| compound | symmetry | case | theory | remark | result | experimental value |
|---|---|---|---|---|---|---|
| 4H-SiC | P63mc | interstitial Ag, net spin 1 μB at charge 0 and 0 μB at charge -1, in a metastable form at charge 0 | DD-r2SCAN | one charge is never the lowest (negative U) | transition level above valence band (0/-1) 2.28 eV; transition level below conduction band (0/-1) 1.23 eV | - |
| carbon | Fd3̄m, No. 227 | substitutional Ir dopant | G₀W₀@r2SCAN + r2SCAN relaxation energies | spin-orbit coupling matters here, and is left out; less sure for a partly filled d or f shell; the host's gap may be too narrow; not converged with the cell's size; not checked against measurements | transition level above valence band (+1/0) 3.45 eV; transition level above valence band (0/-1) 4.68 eV | - |
| α-quartz silicon dioxide | - | Te-on-O substitution, net magnetization 1 μB (q = +1), 0 μB (q = 0) | r²SCAN | this method missed its lab check | transition level above valence band (+1/0) 2.06 eV; transition level below conduction band (+1/0) 4.54 eV | - |
| Sn-site C in free-standing 1T-SnS₂ single layer | - | - | dielectric-dependent range-separated hybrid r2SCAN | such values missed their lab check | transition level above valence band (0/-1) 3.01 eV; transition level below conduction band (0/-1) 0.57 eV; transition level relative to the vacuum level (0/-1) -5.01 eV; transition level above valence band (+2/0) 1.28 eV; transition level below conduction band (+2/0) 2.30 eV; transition level relative to the vacuum level (+2/0) -6.75 eV | - |
| monoclinic hafnium dioxide | P2₁/c, No. 14 | Ni-on-Hf substitution, energetically preferred configuration in each charge state | DD-r2SCAN | the spin is unsure; not checked against measurements | transition level above valence band (-1/-2) 1.67 eV; pressure coefficient of the transition level's height above the valence band (-1/-2) 27 meV/GPa; pressure coefficient of the transition level's depth below the conduction band (-1/-2) -19 meV/GPa | - |
| Se-site I in free-standing 1T-PtSe₂ single layer | - | - | r2SCAN+rVV10 with spin–orbit coupling | such values missed their lab check | transition level above valence band (+1/0) 0.57 eV; transition level below conduction band (+1/0) 0.83 eV; transition level relative to the vacuum level (+1/0) -5.18 eV; transition level above valence band (0/-1) 1.46 eV; transition level below conduction band (0/-1) -0.06 eV; transition level relative to the vacuum level (0/-1) -4.29 eV | - |
| diamond cubic Si | Fd-3m | Ta on Si's site, net spin 0 μB at charge +1 and 1 μB at charge 0 | r²SCAN | this method missed its lab check | transition level above valence band (+1/0) 0.15 eV; transition level below conduction band (+1/0) 0.62 eV | Si (Fd-3m): defect level above the valence band = 0.58 eV (for Ta, donor), defect level below the conduction band = 0.43 eV (for Ta, donor) |
| Ni_W point defect in suspended monolayer 2H-WS₂ | - | - | HSE06 | such values missed their lab check | transition level above valence band (-1/-2) 2.57 eV; transition level below conduction band (-1/-2) -0.21 eV; transition level relative to the vacuum level (-1/-2) -3.54 eV | - |
| ceria (cerium(IV) oxide) | - | N-on-O substitution | HSE06 | r2SCAN misplaces the host's 4f levels; an unsure finite-size correction; the host's gap may be too narrow; not checked against measurements | transition level above valence band (+5/+4) 1.42 eV; transition level below conduction band (+5/+4) 2.21 eV | - |
| germanium | - | substitutional Ag dopant, net magnetization 0 μB (q = +1), 1 μB (q = 0) | r²SCAN | the spin is unsure; depends on the cell's size; this method missed its lab check | transition level above valence band (+1/0) 0.04 eV; transition level below conduction band (+1/0) 0.40 eV | Ge (Fd-3m): defect level above the valence band = 0.035 eV (for Ag, donor, substitutional, DLTS), defect level above the valence band = 0.035 eV (for Ag, donor, +/0, substitutional, DLTS) |
| gallium(III) arsenide | - | P in an interstitial position | r2SCAN with HSE06 band edges | a lower state may be missing; spin-orbit coupling matters here, and is left out; a charge may not be stable | transition level above valence band (+1/0) 0.86 eV; transition level below conduction band (+1/0) 0.50 eV; transition level above valence band (0/-1) 0.96 eV; transition level below conduction band (0/-1) 0.40 eV | - |
| C substitutional at the Se site of freestanding single-layer GaSe | - | - | HSE06 | such values missed their lab check | transition level above valence band (0/-1) 1.55 eV; transition level below conduction band (0/-1) 1.30 eV; transition level relative to the vacuum level (0/-1) -4.76 eV | - |